Simulation summary

crystal  system  method  pair binding energy for Mg_Hf^0 + Sn_Hf^0 -> (Mg_Hf–Sn_Hf)^0 (energy released on pairing) [eV]  pair binding energy for Mg_Hf^2- + Sn_Hf^0 -> (Mg_Hf–Sn_Hf)^2- (energy released on pairing) [eV]  pair binding energy for Mg_Hf^2- + Sn_Hf^2- -> (Mg_Hf–Sn_Hf)^4- (energy released on pairing) [eV]
monoclinic hafnia  pair made of a Mg substitutional on Hf and a Sn substitutional on Hf  PBE0  0.30  0.06  -0.44